Computed values

Q: What does B2GP-PLYP-D3(BJ)//ωB97X-D3(BJ) give for the gas-phase dissociative ionization e⁻ + CF3CH=CF2 → CF3CCF2⁺ (rearranged) + H + 2 e⁻ (parent molecule: 1,1,3,3,3-pentafluoropropene) (remark: this method's mean absolute error is over its lab check's limit)?
A: The 0 K thermochemical threshold energy is 12.70 eV.

Q: What does optB88-vdW//rev-vdW-DF2 give for the reaction Co(CO)3(NO)* → Co(CO)3* + NO* on Si-terminated CoSi2(111) precovered with 16.1 Si per nm² (1.12 nm² cell) (remark: the same calculation in rev-vdW-DF2 missed its lab check on clean surfaces' barriers; the clean surface's value is doubtful; it binds differently on the clean surface)?
A: The transition-state energy relative to that on the clean surface, both referenced to the gas phase is 0.12 eV.

Q: What does r2SCAN give for a Ga atom (bonded to 4 O; 3.93 Å from the defect) at an O vacancy holding one H (charge -1; as H on metal; the missing O was bonded to 2 In and 2 Ga; nearest metals Ga at 2.0 Å, In at 2.1 Å, In at 2.2 Å, Ga at 2.2 Å and In at 3.5 Å) in amorphous In-Ga-Zn-O (In:Ga:Zn = 3:2:1) (remark: not checked against measurements; a learned potential made the glass; metals trap two of the electrons, and in HSE06 such forms are almost never as stable as charge +1; without the cell's charged background, about 0.2 eV higher per unit of positive charge; with the core hole its sign may differ)?
A: The initial-state gallium 1s core-electron binding energy minus its mean value in the film without defects is -0.30 eV and the Ga 1s binding energy shift in the initial-state approximation, relative to the same atom without the defect is -0.13 eV.

Q: What does PBEsol + Boltzmann transport with a constant mean free path give for MgNi6Ge6 (space group P6/mmm) (r2SCAN structure) (remark: not checked against measurements)?
A: The three-axis average of the transverse orbital MR at a field-mean free path product of 100 T nm is 3.1 %, the three-axis average of the transverse orbital MR at a field-mean free path product of 1000 T nm is 73 %, the three-axis-averaged longitudinal orbital magnetoresistance at Bλ = 100 T·nm is 1.6 % and the three-axis-averaged longitudinal orbital magnetoresistance at Bλ = 1000 T·nm is 26 %.

Q: What does LAK on r²SCAN geometries give for an O atom (bonded to 2 In and 1 Zn; 3.28 Å from the defect) at an O vacancy holding two H (charge +2; as one H on metal and a hydroxyl; the missing O was bonded to 1 In, 1 Ga and 2 Zn; nearest metals In at 1.8 Å, Zn at 2.0 Å, Zn at 2.2 Å, Ga at 2.4 Å and Zn at 3.6 Å) in amorphous In-Ga-Zn-O (In:Ga:Zn = 2:1:1) (remark: such values missed their lab check; a learned potential made the glass)?
A: The electric quadrupole coupling constant C_Q of the O-17 nucleus is 4.54 MHz.

Task: estimate the a mean-field microkinetic model on optB88-vdW//rev-vdW-DF2 (worse than guessing on published processes) result for thermal ALD of Mo on Mo(321) from MoCl4, then CH3OH (doses: 10 Pa for 2 s then 100 Pa for 10 s, with 5 s purges) (remark: this model missed its lab check; every site acts as a step edge in the model; saturation is unsure, as dense layers rebuild the surface; no growth of Mo, with solid MoCl2 favoured; that may be false, as this functional puts deposition too far uphill).
Answer: net growth per cycle (GPC) of Mo at 100 °C 0.00 atoms/nm² and net growth per cycle (GPC) of Mo at 200 °C 0.00 atoms/nm²

Q: What does HSE06 give for V_O in a-In2O3 (180-atom model no. 4, EF = E_CBM, chemical potential from ½O2) (remark: a learned potential made the glass; not checked against measurements; corrected for the glass's own relaxation)?
A: The formation energy of the energetically most favourable site, charge 0 is 2.33 eV.

Q: What does LAK on r²SCAN geometries give for an O atom (bonded to 2 In and 2 Zn; 3.77 Å from the defect) at an O vacancy holding two H (charge +2; as one H on metal and a hydroxyl; the missing O was bonded to 1 In and 3 Zn; nearest metals Zn at 1.9 Å, Zn at 2.2 Å, In at 2.3 Å, Zn at 2.8 Å and Zn at 3.1 Å) in amorphous In-Zn-O with In:Zn = 1:5 (remark: such values missed their lab check; a learned potential made the glass; the sign means little, as η is near 1)?
A: The electric quadrupole coupling constant C_Q of the O-17 nucleus is -1.91 MHz.